First-principles data

r2SCAN on HSE06 geometries gives an interstitial titanium atom (Ti_i) in hexagonal GaN (charge +1, spin 3/2, about C3v symmetry, nucleus: Ga with 4 N at 1.92 to 1.95 Å, 4.08 Å from the atom with the most spin, mean of 3 alike) (remark: the ground state is unsure; the isotropic part lacks core polarization; in a test radical the isotropic part was over 25% off the all-electron value) an isotropic ⁶⁹Ga hyperfine coupling a of -3.31 MHz and an axial ⁶⁹Ga hyperfine coupling b (A∥ = a + 2b) of -0.58 MHz.